4H-SiC, B_C–F_i complex, 4H polytype, charge -1, spin 1/2, on the quasi-cubic site of C, about Cs symmetry, nucleus: Si with 1 F at 1.88 Å, 3 C at 1.88 to 1.94 Å and 1 B at 2.03 Å, 2.03 Å from the atom with the most spin, mean of 2 alike; PBEsol on HSE06 geometries (remark: this charge is never the stable one); net spin within the atom's Voronoi cell 0.052 electrons
α-cristobalite SiO2(101) slab bearing 4.9 single silanols (≡Si-OH) per square nanometer of surface, loss peak (mostly the umbrella of CH3 bonded to Si) in the infrared difference spectrum (after less before, reacting groups only, field normal to the surface, 20 cm-1 line width) of the step O-SiMe3* + HfCl4 → O-HfCl3* + SiMe3Cl (earlier: SiMe3(NMe2) binds at O-H and loses NMe2 as HNMe2), cell area 1.6 nm²; r²SCAN+rVV10 (remark: such values missed their lab check in r2SCAN+rVV10; the product may have lower forms); harmonic vibrational wavenumber ν̃ 1275 cm-1
CaAu2 (Imma), (010) top surface, current along [100], single crystal with fully diffuse surfaces; r²SCAN + a Boltzmann size-effect model (remark: not checked against measurements; its bulk resistivity comes from a calculation that missed its lab check); thin-film resistivity at 295 K and 5 nm thickness 17.0 μΩ-cm; thin-film resistivity at 295 K and 10 nm thickness 13.4 μΩ-cm; thin-film resistivity at 295 K and 20 nm thickness 11.5 μΩ-cm
Al (Fm-3m), solute In on the (111) surface, unreconstructed, with the B step (close-packed, with a triangular microfacet), on the vicinal (332) surface with terraces 13.1 Å wide, one In per 8.5 Å of step, with In in place of a top-layer Al atom at the step's foot; DFT-PBEsol (remark: converged only to about 0.04 eV); work function change relative to the clean surface -0.04 eV
hydroxylated hexagonal La2O3(0001), with 10.0 OH per nm², adsorbed product of the step O-H* + InMe3 → O-InMe2* + CH4, coverage 0.83 per nm²; r²SCAN on r²SCAN+rVV10 geometries (remark: one of several forms of this termination; the surface is metastable, as it has a lower form; the product may have lower forms); vacuum level with the adsorbate relative to that of the adsorbate-free surface 0.19 eV
reaction Si2Cl6* → 2 SiCl3* on Si-terminated CoSi2(111) precovered with 16.1 Si per nm², surface cell area 1.12 nm²; harmonic transition-state theory on r²SCAN+rVV10//rev-vdW-DF2 (remark: the same calculation in rev-vdW-DF2 missed its lab check on clean surfaces' barriers; a lower path, on which other bonds change too, may exist; only an estimate, as no saddle converged; may be too fast, as any rise to the separated fragments isn't counted); log10(k_1/s⁻¹), forward step, T = 200 °C -3.5; log10(k_1/s⁻¹), forward step, T = 300 °C -0.6; log10(k_1/s⁻¹), forward step, T = 400 °C 1.4; log10 of the reactive sticking probability at 300 °C -13.8
dissociation of TaH3* into TaH2* and H* on N-terminated ε-TaN(10-11); RPBE//rev-vdW-DF2; activation barrier relative to the adsorbed reactant 0.69 eV
Si(110) with adsorbed H covering the rest of the surface, gain peak (mostly the antisymmetric C-H stretch of CH3 bonded to Si) in the infrared difference spectrum (after less before, reacting groups only, field normal to the surface, 20 cm-1 line width) of the step SiH3CH3(g) → SiH2CH3* + H* (at two bonded surface atoms (bare Ge and bare Ge)), cell area 1.3 nm²; r²SCAN+rVV10 (remark: not checked against measurements; the product may have lower forms); infrared intensity per cell of a single line as high as the gain peak 2.4 km/mol
Ag (Fm-3m), free-standing 0.71 nm thick (111) film, 3 atomic layers, with 6.9 O atoms/nm² adsorbed in an ordered layer on the top face; RPBE on rescaled r²SCAN geometries; Fermi-level DOS normalized per conductor atom 0.555 states/(eV atom)
non-crystalline Ga-Zn oxide of metal composition Ga:Zn = 1:1, Ga atom (bonded to 4 O at 1.84 to 1.88 Å), sample 4, generated by quenching, no defect introduced; DFT-r2SCAN (remark: such values missed their lab check; a learned potential made the glass); ⁷¹Ga C_Q 14.8 MHz; asymmetry η_Q of the quadrupole coupling tensor 0.32
monoclinic HfO2 (P21/c), Sr on Hf's site next to Ta on Hf's site, charge -2, spin 1/2, about C1 symmetry, nucleus: O with 1 Hf at 1.98 Å, 1 Ta at 2.00 Å and 1 Sr at 2.43 Å, 2.0 Å from the atom with the most spin; DD-PBE0 on HSE06 geometries (remark: the sign means little, as η is near 1); oxygen-17 quadrupole coupling constant (QCC) -2.06 MHz
SiI3CH3* on Si/Ti-terminated Ti5Si3(0001); r²SCAN+rVV10//rev-vdW-DF2 (remark: the same calculation in rev-vdW-DF2 missed its lab check; run without spin, with rev-vdW-DF2's change with spin added; the program warned about an electronic state; some starts fell apart, so it may be short-lived); adsorption energy (negative values indicate binding) -1.80 eV; energy of formation from CH4(g), SiH4(g), HI(g) and H2(g) -3.83 eV
amorphous In-Ga-Zn-O (In:Ga:Zn = 3:1:1), O atom (bonded to 2 In and 2 Zn; 2.74 Å from the defect) at an O vacancy with one H 3.4 Å away (charge -1; as H on metal; the missing O was bonded to 2 In, 1 Ga and 1 Zn; the metals nearest to the vacant site are In at 1.9 Å, In at 1.9 Å, In at 2.5 Å, Zn at 2.5 Å and Ga at 3.3 Å); DFT-r2SCAN (remark: such values missed their lab check; a learned potential made the glass; metals trap two of the electrons, and in HSE06 such forms are almost never as stable as charge +1); C_Q(¹⁷O) 2.29 MHz; asymmetry η_Q of the quadrupole coupling tensor 0.26
aqueous cleavage of the Ge-Si bond of Ge(OH)2-Si on an edge of a ten-atom cage cut from silicon and capped with H, as on a (100) face, with Si elsewhere (a cluster model of SiGe) by OH⁻, explicit solvation by 3 further H2O, 1 mol dm⁻³ etchant, by an associative mechanism; ωB97M-V/C-PCM//B3LYP-D4 (remark: this method missed its lab check; no saddle was found, so a constrained structure stands in for it); ΔG‡(TS2) with respect to the separated reactants for Ge–Si bond scission at 25 °C 37.6 kJ/mol
adsorbate-free β-Si3N4(0001), C atom (in C2F3; bonded to 2 F and C, and to Si of the surface) of reacted hexafluorobutadiene (split into C2F3 (on N and Si), C2F2 (on N and Si) and F (on Si)), coverage 0.67 × 10¹⁴ cm⁻²; r²SCAN on r²SCAN+rVV10 geometries (remark: the surface is metastable, as it has a lower form; other products may be lower); ground-state q_Bader(C) 0.73 e
beta-Ga2O3 (C2/m), Sn on Ga's site next to a vacancy of Ga, charge 0, spin 1, on the Ga site with 4 O at a mean 1.84 Å and the Ga site with 4 O at a mean 1.84 Å, about C2h symmetry, nucleus: Ga with 4 O at 1.82 to 1.86 Å, 4.28 Å from the atom with the most spin, mean of 2 alike; r²SCAN on HSE06 geometries; ⁶⁹Ga quadrupole coupling constant 15.0 MHz; net spin within the atom's Voronoi cell 0.000 electrons
InGaZnO4 (amorphous), O atom (bonded to 3 In and 1 Ga; 3.81 Å from the defect) at an O vacancy with one H 2.7 Å away (charge -1; as H on metal; the missing O was bonded to 1 In and 3 Zn; the metals nearest to the vacant site are In at 1.4 Å, Zn at 2.2 Å, Zn at 2.4 Å, Zn at 3.0 Å and In at 3.2 Å); HSE06 on r²SCAN geometries (remark: such values missed their lab check; a learned potential made the glass; metals trap two of the electrons, and in HSE06 such forms are almost never as stable as charge +1; includes a lasting rearrangement of the glass); C_Q(¹⁷O) -1.62 MHz
gaseous Si(NEt2)2, name: bis(diethylamido)silicon; binary-encounter-Bethe (BEB) theory on G0W0 levels//ωB97X-D3(BJ) (remark: not checked against measurements); total electron-impact ionization cross section at 8 eV 0.0637 Å²; total electron-impact ionization cross section at 10 eV 0.907 Å²; total electron-impact ionization cross section at 12 eV 2.07 Å²; total electron-impact ionization cross section at 15 eV 5.29 Å²; total electron-impact ionization cross section at 20 eV 12.5 Å²; total electron-impact ionization cross section at 30 eV 22.9 Å²
amorphous In-Ga-Zn-O (In:Ga:Zn = 1:1:4), O atom (bonded to 2 In and 2 Zn; 2.52 Å from the defect) at interstitial H (charge -1; as H on metal; nearest metals Zn at 1.9 Å, In at 1.9 Å, Zn at 2.2 Å, Zn at 2.5 Å and Zn at 3.2 Å); DFT-r2SCAN (remark: such values missed their lab check; a learned potential made the glass; usually not the lowest form at this charge; includes a lasting rearrangement of the glass); C_Q(¹⁷O) -1.89 MHz; asymmetry η_Q of the quadrupole coupling tensor 0.29
non-crystalline Ga-Zn oxide of metal composition Ga:Zn = 1:5, Zn atom (bonded to 4 O; 3.69 Å from the defect) at an O vacancy holding two H (charge 0; as two H on metals; the missing O was bonded to 2 Ga and 1 Zn; nearest metals Ga at 1.8 Å, Zn at 2.0 Å, Ga at 2.8 Å, Zn at 3.2 Å and Zn at 3.3 Å); DFT-r2SCAN (remark: such values missed their lab check; a learned potential made the glass; includes a lasting rearrangement of the glass); nuclear quadrupole coupling constant C_Q of ⁶⁷Zn 25.8 MHz; asymmetry η_Q of the quadrupole coupling tensor 0.29
Si4O5N2 on (001)-oriented Si, N atom (bonded to 3 Si at 1.72 to 1.77 Å; 3.8 Å from the defect's centre; 1.7 Å into the amorphous Si4O5N2 from the interface) at a Si dangling bond (backed by three Si, a model of the Pb1 centre) with added O (charge +1; 0.5 Å into the Si from the interface) in a stack; HSE06 ΔSCF (remark: atoms' shifts narrowly missed their lab check; one small model of the interface); N 1s chemical shift relative to the same atom in the absence of the defect 0.82 eV
a parallel bilayer of MgCl2 on PtS2 with its upper layer shifted 7/12 of the cell's long diagonal from AbC CaB stacking, sites lettered from the bottom, anions in capitals, strained to a common lattice, AbC AbC is at 1/3; r²SCAN+rVV10 (remark: not checked against measurements); bilayer energy minus that of the AbC AbC stacking sequence 5.78 meV per unit cell; interlayer distance between facing atomic planes 3.191 Å; potential step ΔV (upper minus lower vacuum) 126.2 mV
HfN (Fm-3m, #225), unsupported nanowire of diameter 0.6 nm with its axis along [110], made, 8-atom Hf4N4 repeat unit; DFT-r2SCAN (remark: magnetic here, unlike the bulk, perhaps spuriously; another spin state competes); highest atom-resolved magnetic moment 0.51 μB; lowest site magnetic moment (largest moment taken as positive) -0.46 μB; Σμ_i over all atoms in the 8-atom cell 0.47 μB
rhodium incorporated at one Al lattice site 5.4 Å beneath the Al3Ti(110) surface (Al-terminated); RPBE on rescaled rev-vdW-DF2 geometries (remark: the same calculation in rev-vdW-DF2 missed its lab check on pure metals); substitution energy E_sub (Rh on the Al site, elemental solid reference states) -0.33 eV